We ran r2SCAN on HSE06 geometries on a scandium-on-hafnium substitution (Sc_Hf) in zircon-type hafnium orthosilicate (charge +1, spin 1, about C1 symmetry, nucleus: Sc with 8 O at 2.05 to 2.77 Å, part of the defect, 2.29 Å from the atom with the most spin) (remark: transition-metal guests' couplings missed their lab check; a lower, rearranged state exists) and found that its isotropic ⁴⁵Sc hyperfine coupling a is -7.37 MHz and its axial ⁴⁵Sc hyperfine coupling b (A∥ = a + 2b) is -0.28 MHz.
We ran HSE06 on the scandium–nitrogen complex (Sc_Al–N_i) in wurtzite aluminum nitride (charge +2, spin 1/2, about Cs symmetry, nucleus: Sc with 6 N at 2.00 to 2.34 Å, part of the defect, 2.33 Å from the atom with the most spin) (remark: transition-metal guests' couplings missed their lab check) and found that its isotropic ⁴⁵Sc hyperfine coupling a is -14.4 MHz and its axial ⁴⁵Sc hyperfine coupling b (A∥ = a + 2b) is 1.25 MHz.
When Ca on Ga's site next to Sc on Ga's site in wurtzite GaN in P63mc (charge 0, spin 1/2, about C1 symmetry, nucleus: Sc with 4 N at 2.01 to 2.08 Å, part of the defect, 4.9 Å from the atom with the most spin) is calculated with DD-PBE0 on HSE06 geometries (remark: transition-metal guests' couplings missed their lab check), the isotropic ⁴⁵Sc hyperfine coupling a is -0.10 MHz and the axial ⁴⁵Sc hyperfine coupling b (A∥ = a + 2b) is 0.12 MHz.